Computed values

Compound & System & Functional & Heat of adsorption [kJ/mol] & Barrier through the crystal [RT] \\
\hline
SiO2 (AFI) at T = 370 K and p = 3 bar & unary SF6 adsorption & PBE-D4 & 41.3 & 0.842 \\